crystal & system & functional & remark & infrared intensity per cell for polarization perpendicular to the surface [km/mol] \\
\hline
clean Ge(001)-2×1 & band of the antisymmetric P-H stretch of PH2 bonded to Ge (one mode per cell) at the reacting site after the step PH3(g) → PH2* + H* (at the two atoms of one dimer (bare Ge and bare Ge)), 2.6 nm² cell & rev-vdW-DF2 & not checked against measurements; the product may have lower forms & 2.8 \\